DFT-r2SCAN gives VTiO4 (Cm) a mean distance from V to its 5 nearest neighbours of 1.905 Å.